First-principles data

* LaSbTe in P4/nmm, gap: HSE06, wavelength: 365, period: 100, width: 30, height: 150: r2SCAN, with independent particles film's refractive index n at 365 nm 3.19, film's extinction coefficient k at 365 nm 1.95
* Co(SO4)F in P-1, gap: G0W0, wavelength: 365, period: 100, width: 30, height: 150: r2SCAN+rVV10 with the gap of VASP's G0W0 from r2SCAN, with independent particles film's refractive index n at 365 nm 1.69, film's extinction coefficient k at 365 nm 0.94